Calculated properties

Q: What does r²SCAN give for a Cl-for-O substitution in CdCoC2O6 (space group R-3, No. 148) (1 out of 24)?
A: The net spin moment of the cell is 11 μB and the largest spin moment on one atom is 2.655 μB.